[optB86b-vdW] MgSnTi2 (space group P4/mmm, No. 123): density of states within about 0.2 eV of the Fermi level = 1.028 states/eV per atom, mean Fermi velocity = 3.018 10⁵ m/s
[v2-sregTM] CoO8Rh3 (space group R-3m, No. 166): density of states within about 0.4 eV of the Fermi level = 0.808 states/eV per atom, spin polarisation near the Fermi level = -19.54 %, largest spin moment on one atom = 0.567 μB
[PBEsol+D3(BJ)] Ag3Te2 (space group P-3m1, No. 164): density of states within about 0.2 eV of the Fermi level = 0.352 states/eV per atom
[GGA-PBEsol] GaInS2 (space group R-3m, No. 166): shear modulus (Hill average) = 19.89 GPa, Young's modulus (Hill average) = 53.73 GPa, elastic constant C11 = 98.98 GPa, elastic constant C12 = 43.60 GPa, elastic constant C13 = 43.01 GPa, elastic constant C33 = 84.27 GPa
[GAM] In4AlAsN2Sb2 (space group Cm) (remark: doubtful: it includes the strain energy of another functional's geometry): formation energy = 0.33 eV/atom
[OFR2] Nb2W3 (space group R-3m, No. 166): volume = 16.4 Å³/atom
[Hartree-Fock] NaPt2Se3 (space group R-3m, No. 166) (remark: doubtful: it relaxed to a cell whose proportions differ from the given one's by over 8%): bulk modulus = 32 GPa
[PBEsol+DMFT] ZrTiSe4 (space group P2/m): largest lasting moment of a d shell in the paramagnet = 0.000 μB, largest instantaneous moment of a d shell = 1.453 μB, mass enhancement of the quasiparticles = 1.055